First-principles data

We ran HSE06 with spin–orbit coupling on intermetallic CaGaSn in P6₃/mmc and found that its undoped carriers of each sign (300 K) is 3.5e+20 per cm³, its undoped carriers of each sign (600 K) is 3.7e+20 per cm³ and its undoped carriers of each sign (900 K) is 4e+20 per cm³.
When TeS₂ in C2 is calculated with r²SCAN with spin–orbit coupling, the undoped carriers of each sign (600 K) is 5.7e+14 per cm³ and the undoped carriers of each sign (900 K) is 7e+16 per cm³.
When AgInTe2 in Pna21 is calculated with HSE06 with spin–orbit coupling, the undoped carriers of each sign (600 K) is 2.3e+15 per cm³ and the undoped carriers of each sign (900 K) is 7.6e+16 per cm³.
When Pt5PbSi in P4/mmm is calculated with HSE06 with spin–orbit coupling, the undoped carriers of each sign (300 K) is 1e+21 per cm³, the undoped carriers of each sign (600 K) is 1e+21 per cm³ and the undoped carriers of each sign (900 K) is 1.1e+21 per cm³.